First-principles data

According to HSE06, a boron vacancy (V_B) in c-BN (charge -2, spin 1/2, about C3v symmetry, nucleus: B with 4 N at 1.56 Å, 3.83 Å from the atom with the most spin, mean of 3 alike) (remark: in a test radical the isotropic part was over 25% off the all-electron value) has a smallest-magnitude principal value of the ¹¹B hyperfine tensor of 0.94 MHz, an intermediate-magnitude principal value of the ¹¹B hyperfine tensor of 0.95 MHz, a largest-magnitude principal value of the ¹¹B hyperfine tensor of 3.47 MHz and a core spin-polarisation contribution to the ¹¹B Fermi contact term of -0.37 MHz.